Computed values

BaLaGaO4 in I4mm, uniaxial strain ∥ [001]: +3%
functional: HSE06@PBE
theoretical VBM–CBM gap: 4.4 eV

GaAl3Sb4 in P-4m2, at 4 GPa
functional: HSE06@PBE
theoretical VBM–CBM gap: 1.5 eV